Computed values

Zr3C (space group #194) was studied in phonons alone in PBEsol, at 300 K, where its mean free path of electrons at 300 K equals 7.4 nm.